First-principles data

Within RPBE on rescaled rev-vdW-DF2 geometries, inward diffusion of N at the Ir(111) surface (the most weakly bound atom of an adsorbed layer of 5.2 N atoms/nm² (3 per cell), with the others left on the surface, from its most stable site up to 2.15 Å deep to that 2.15 to 4.3 Å deep) (remark: not checked against measurements) is found to have an effective barrier for the overall process, ZPE not included of 2.86 eV.

Within r²SCAN, an O atom (bonded to 1 In and 2 Ga; 3.17 Å from the defect) at interstitial H (charge +1; as a hydroxyl; nearest metals In at 2.5 Å, Zn at 2.5 Å, In at 2.7 Å, In at 2.7 Å and Zn at 2.7 Å) in amorphous In-Ga-Zn oxide (In:Ga:Zn = 1:1:2) (remark: not checked against measurements; a learned potential made the glass; without the cell's charged background, about 0.2 eV higher per unit of positive charge; with the core hole its sign may differ) is found to have an initial-state contribution to the O 1s binding energy shift from the average over O atoms in the defect-free film of 0.15 eV and an initial-state chemical shift of the O 1s XPS binding energy from the same atom's defect-free value of 0.08 eV.

Within r²SCAN + T-matrix and Boltzmann transport, hydrogen at the carbon position (H<sub>C</sub>) in 3C-carborundum (neutral, 1 unpaired electron, H relaxed off the site, 1e20 defects/cm³) (remark: this method missed its lab check; leaves out scattering by the defect's spin or reorientation) is found to have an average rate of phonon scattering by defects at 2 THz of 0.88 ns⁻¹, an average rate of phonon scattering by defects at 3 THz of 6.4 ns⁻¹, an average rate of phonon scattering by defects at 4 THz of 48 ns⁻¹, an average rate of phonon scattering by defects at 6 THz of 240 ns⁻¹, an average rate of phonon scattering by defects at 8 THz of 180 ns⁻¹ and an average rate of phonon scattering by defects at 12 THz of 120 ns⁻¹.

Within B3LYP-D4/C-PCM with no outer waters, [MoO<sub>3</sub>(C<sub>6</sub>H<sub>4</sub>NO<sub>2</sub>)(OH)]²⁻ in aqueous solution (distorted octahedral, singlet, ligand bound by 1 carboxyl O and 1 ring N; ligand, in any protonation state: picolinate) is found to have a d(Mo–O_carboxyl) of 2.278 Å, a Mo–N(ring) bond length of 2.414 Å, a shortest bond length from Mo to oxo of 1.747 Å, a longest bond length from Mo to oxo of 1.766 Å and a d(Mo–OH) of 2.079 Å.

Al vacancy in Ni5Al3 [Cmmm] (the 2b Al site, with the a axis shorter than b) was studied in r²SCAN + defect scattering theory (remark: not checked against measurements), where its Δρ<sub>0</sub>,avg/c in the dilute limit equals 12.7 μΩ cm per at.%, its residual resistivity increase per at.% of defects along [100], dilute limit equals 9.06 μΩ cm per at.%, its dρ_0,b/dc (c → 0) equals 19.0 μΩ cm per at.% and its dilute-limit defect resistivity per at.% for current along c equals 9.93 μΩ cm per at.%.

Within transition-state theory on ωB97M-V//r²SCAN+rVV10 with a CCSD(T) cluster correction, the reaction O-SiMe2(NMe2)* + NH2 → O-SiMe2(NMeCH2)* + NH3 (hydrogen abstraction by a radical; following O-H* + SiMe2(NMe2)2 → O-SiMe2(NMe2)* + HNMe2; the grafted Si is bonded to one O of the surface) on α-cristobalite SiO<sub>2</sub>(101) terminated by 4.9 non-geminal single silanol groups per nm² (1.63 nm² cell) (remark: not checked against measurements; depends on whether the radical takes a hydrogen bond) is found to have a log rate (base 10, s⁻¹ per free site) with the gas at 1 Torr as the initial state, at 100 °C of -0.4, a log rate (base 10, s⁻¹ per free site) with the gas at 1 Torr as the initial state, at 200 °C of 0.4, a log rate (base 10, s⁻¹ per free site) with the gas at 1 Torr as the initial state, at 300 °C of 0.9 and a log rate (base 10, s⁻¹ per free site) with the gas at 1 Torr as the initial state, at 400 °C of 1.3.

Within r²SCAN, a nitrogen-on-silicon antisite defect (N<sub>Si</sub>) in β-trisilicon tetranitride [P6<sub>3</sub>/m] (charge +2, Cs symmetry, local vibrational mode: the 3rd highest of 4, mostly of atoms other than the defect's N, in a phonon gap) (remark: its lab check passed, but had no case like this) is found to have a harmonic wavenumber shift Δν for ¹⁵N-for-¹⁴N substitution at the defect's nitrogen atom of -0.8 cm-1.

Within PBEsol (partly with r²SCAN force constants) + T-matrix, fluorine at the oxygen position (F<sub>O</sub>) in IGZO [R3m] (ordered model, (1 Ga + 3 Zn)-coordinated O site, charge +1) (remark: not checked against measurements; the defect's scattering is probably a little low; a weak resonance can come from the cell's size; the real, disordered material conducts heat much less well) is found to have a resonance frequency for phonon scattering of 2.0 THz.

Within ωB97X-D3(BJ), the gas-phase silylation WO2Cl2 + Si2H6 → WO2(SiH3)Cl + SiH3Cl is found to have a S(products) − S(reactants) at 298 K and 1 bar of 13.6 J/(mol K) and a zero-point vibrational energy contribution to the heat of reaction of 1.3 kJ mol⁻¹.

Vanadium at the hafnium position in m-hafnium dioxide (net spin 0 μB at charge +1 and 1 μB at charge 0) was studied in HISS (remark: this method missed its lab check), where its (0/+1) level relative to the valence band maximum equals 1.62 eV and its (0/+1) level's depth below the conduction band minimum equals 4.96 eV.

Within RPBE, substitutional iron (Fe<sub>Ni</sub>) in nickel (remark: this method missed its lab check) is found to have a relaxation volume ΔV<sub>rel</sub> of 0.9 Å³, a strain derivative of the formation energy under tensile biaxial strain in the (111) plane of -14 meV/% and a ∂E<sub>form</sub>/∂ε for [100] uniaxial loading with free lateral relaxation, tensile strain positive of -3 meV/%.

L12 ScRh<sub>3</sub> was studied in HSE (remark: not checked against measurements), where its ρ₀λ product (constant mean free path approximation) equals 7.82 ×10⁻¹⁶ Ω m².

C<sub>2</sub>H<sub>2</sub>* → 2 CH* on Mo(111) was studied in optB88-vdW//rev-vdW-DF2 (remark: the same calculation in rev-vdW-DF2 missed its lab check; the saddle has no imaginary mode on a rigid slab), where its activation barrier relative to the adsorbed reactant equals 0.89 eV and its apparent activation barrier, referenced to the gas-phase reactant equals -2.34 eV.

the gas-phase reaction Y(iBu)3 → YH(iBu)2 + Me2C=CH2 was studied in transition-state theory on PBE0-D3(BJ) (remark: not checked against measurements; the saddle lies below the separated products), where its decadic logarithm of k∞ in s⁻¹ at a temperature of 200 °C equals 6.5, its decadic logarithm of k∞ in s⁻¹ at a temperature of 300 °C equals 7.7 and its decadic logarithm of k∞ in s⁻¹ at a temperature of 400 °C equals 8.5.

Within HSE, (Sc, V) co-doped monoclinic ZrO<sub>2</sub> (P21/c) with 6.25% Sc and 6.25% V on the cation sites (stress-free, one quasi-random Zr28Sc2V2O64 cell) (remark: not checked against measurements) is found to have a shortest lattice parameter of the pseudocubic cell of 5.121 Å, an intermediate-length cell edge in the pseudocubic setting of 5.158 Å and a pseudocubic long-axis length of 5.348 Å.

C6H6 adsorbed on W(110) was studied in rev-vdW-DF2 (remark: this method missed its lab check), where its E<sub>ad</sub> (negative = bound) equals -2.53 eV and its formation energy relative to CH<sub>4</sub>(g) and H<sub>2</sub>(g) equals 3.83 eV.

the gas-phase ion-pair formation e⁻ + CH3CF2 → CF2⁻ + CH3⁺ + e⁻ (parent molecule: 1,1-difluoroethyl radical) was studied in B2GP-PLYP-D3(BJ)//ωB97X-D3(BJ) (remark: not checked against measurements), where its E<sub>th</sub> (thermochemical, 0 K) equals 12.13 eV.

Al(CH<sub>3</sub>)<sub>2</sub>BrCl(ads) + TiBr<sub>3</sub>(ads) → Ti(CH<sub>3</sub>)Br<sub>3</sub>(ads) + Al(CH<sub>3</sub>)BrCl(ads) on Al-terminated γ-TiAl(110) was studied in harmonic transition-state theory on r²SCAN+rVV10//rev-vdW-DF2 (remark: the same calculation in rev-vdW-DF2 missed its lab check on barriers; only an estimate, as no saddle converged; the slab's lower magnetic state isn't used; further bonds break past the saddle), where its common logarithm of the rate constant of the back reaction in s⁻¹ per site, at 300 °C and unit coverages equals 0.1.

Within transition-state theory with Eckart tunneling on PW6B95-D3(BJ)//ωB97X-D3(BJ), the gas-phase ligand exchange Ru(EtCp)2 + AlCl3 → Ru(EtCp)Cl + Al(EtCp)Cl2 (remark: not checked against measurements; in ωB97M-V at 300 °C it's limited by the products' separation, so only an upper bound) is found to have a log10 of the bimolecular rate constant in cm³/(molecule·s) at 100 °C (high-pressure limit) of -39.0, a log10 of the bimolecular rate constant in cm³/(molecule·s) at 200 °C (high-pressure limit) of -32.3, a log10 of the bimolecular rate constant in cm³/(molecule·s) at 300 °C (high-pressure limit) of -27.9 and a log10 of the bimolecular rate constant in cm³/(molecule·s) at 400 °C (high-pressure limit) of -24.8.

gaseous SiCl(OH)3 (name: chlorotrihydroxysilane) was studied in ωB97X-D3(BJ), where its ZPE correction equals 1.229 eV, its harmonic frequency of the softest vibrational mode equals 138 cm-1 and its highest vibrational frequency in the harmonic approximation equals 3929 cm-1.

atomic N adsorbed on Mo/Si-terminated tetragonal MoSi2(110) was studied in RPBE//rev-vdW-DF2 (remark: the same calculation in rev-vdW-DF2 missed its lab check), where its formation energy relative to NH<sub>3</sub>(g) and H<sub>2</sub>(g) equals -0.08 eV.

Within ωB97M-V/C-PCM//B3LYP-D4, hydrolysis of the Si–N bond in the silicon nitride cluster model Si(NH<sub>2</sub>)(OH)<sub>2</sub>-N(SiH<sub>3</sub>)<sub>2</sub> by water in aqueous solution (3 further explicit waters, in pure water, associative path) (remark: this method missed its lab check; in ωB97M-V/SMD it lies below a neighboring minimum, so is no barrier from that side) is found to have a G(TS2) − G(separated reactants) for H transfer at 25 °C of 57.7 kJ mol⁻¹ and a free energy of the third transition state (Si-N bond breaking with hydrogen transfer) with respect to the isolated reactants at 25 °C of 56.1 kJ mol⁻¹.

An oxygen vacancy (V<sub>O</sub>) in ordered Hf<sub>0.5</sub>Zr<sub>0.5</sub>O<sub>2</sub> [Pc] (polar orthorhombic phase, Hf and Zr in alternate (001) planes, charge +2, on the O site with 2 Hf at 2.04 to 2.14 Å and 1 Zr at 2.17 Å, atom: Zr with 6 O at 2.02 to 2.19 Å, 2.4 Å from the defect) was studied in r²SCAN, where its Zr Bader charge q (ground state) equals 2.63 e and its Δq<sub>Bader</sub>(Zr) relative to the pristine bulk equals -0.04 e.

adsorbed layer of Nb atoms on Si-terminated NbSi<sub>2</sub>(10-12) (1.53 nm² cell) was studied in optB88-vdW//rev-vdW-DF2 (remark: not checked against measurements; the surface itself rearranges; may be far too high, as forms that rebuild the surface were set aside), where its ΔE<sub>f</sub> per adsorbate at 6.5 nm^-2 vs. Nb(s), mean equals 0.16 eV and its ΔE<sub>f</sub> per adsorbate at 7.8 nm^-2 vs. Nb(s), mean equals 0.17 eV.